Calculated properties

- Co2NiGa3 (P4/mmm, no. 123), copper substitutional on cobalt, substitution level 1/8: DFT (r2SCAN) substitutional energy 0.49 eV
- SrHfO3 (Cmcm, no. 63), erbium substitutional on strontium (8-fold site), substitution level 1/8: DFT (r2SCAN) (remark: doubtful: the cell's symmetry or starting geometry may have kept it from a lower structure) substitutional energy 0.56 eV
- chalcopyrite CdGeP2, lead substitutional on germanium, substitution level 1/8: DFT (LDA) (remark: doubtful: it includes the strain energy of another functional's geometry) substitutional energy 1.00 eV
- Sr2B2S5 (P1), P substituting for S (site 5 of 5), 1 in 20: DFT (r2SCAN) substitutional energy 2.77 eV